When C$_{20}$H$_{12}$Cd$_3$N$_2$O$_{12}$ [P$\bar{1}$] is calculated with r2SCAN+rVV10, the gap slope with pressure is -11.0 meV/GPa, the calculated gap slope with log volume is 0.31 eV, the calculated least direct gap slope with log volume is 0.55 eV and the hydrostatic bulk modulus is 28.2 GPa. We ran r2SCAN meta-GGA on KAg$_2$Be$_2$F$_7$ (potassium silver beryllium fluoride) [R32] and found that its mean Bader charge (K) is 0.92 e, its mean Bader charge (Ag) is 0.77 e, its mean Bader charge (Be) is 1.78 e and its mean Bader charge (F) is -0.86 e. We ran r2SCAN shifted to the HSE06 gap on V$_2$YbK$_2$RbO$_8$ [P$\bar{3}$m1] and found that its onset of direct absorption at 1 per μm is 4.85 eV, its calculated onset above band gap is 0.04 eV, its onset of direct absorption at 10 per μm is 5.22 eV, its direct absorption at 589 nm is 0.00 per μm and its efficiency of an ideal solar cell 0.5 μm thick by direct absorption is 0.0 %. When ordered Ba$_{0.5}$Ca$_{0.5}$Pd [Amm2] is calculated with r2SCAN meta-GGA, the mean Bader basin volume (Ba) is 27.8 Å³, the mean Bader basin volume (Ca) is 16.1 Å³ and the mean Bader basin volume (Pd) is 32.1 Å³. We ran r2SCAN meta-GGA on the Sr-Y-Pt compound SrYPt$_4$ [F$\bar{4}$3m] and found that its mean Bader charge (Sr) is 1.33 e, its mean Bader charge (Y) is 1.80 e and its mean Bader charge (Pt) is -0.78 e. We ran r2SCAN+U on NaV$_2$O$_4$ (sodium vanadium oxide) [C2/c] and found that its mean Bader basin volume (Na) is 9.0 Å³, its mean Bader basin volume (V) is 7.3 Å³ and its mean Bader basin volume (O) is 14.7 Å³. When UTl$_2$I$_4$F$_2$ [C2/m] is calculated with r2SCAN+U, the electron mass (along b) is 39 m_e. We ran r2SCAN meta-GGA on Cs$_6$PbF$_8$ (cesium lead fluoride) [R$\bar{3}$] and found that its mean Bader basin volume (Cs) is 34.4 Å³, its mean Bader basin volume (Pb) is 21.0 Å³ and its mean Bader basin volume (F) is 17.7 Å³. When C13H12MnN8 [P-1] is calculated with r2SCAN+rVV10, the elastic constant (C11) is 16.3 GPa, the elastic constant (C12) is 9.2 GPa, the elastic constant (C13) is 11.6 GPa, the elastic constant (C22) is 23.5 GPa, the elastic constant (C23) is 12.8 GPa and the elastic constant (C33) is 22.5 GPa. We ran r2SCAN meta-GGA on Pb2As2S5 [P21] and found that its mean Bader basin volume (Pb) is 25.0 Å³, its mean Bader basin volume (As) is 19.9 Å³ and its mean Bader basin volume (S) is 26.8 Å³. We ran r2SCAN+U on Co$_2$Fe$_3$SbP$_6$O$_{24}$ [P1] and found that its field gradient Vzz (Sb) is 0.20 ×10²¹ V/m², its field gradient's asymmetry (Sb) is 0.60, its quadrupole coupling size (Sb) is 2.68 MHz and its highest NQR line (Sb) is 0.757 MHz. When MgSc$_2$Zr$_3$N$_6$ (magnesium scandium zirconium nitride) [C2/m] is calculated with r2SCAN meta-GGA, the shear modulus is 165 GPa, the Young's modulus is 396 GPa, the Poisson ratio is 0.20, the density is 5.62 g/cm³, the hydrostatic bulk modulus is 223 GPa and the universal anisotropy index is 0.01.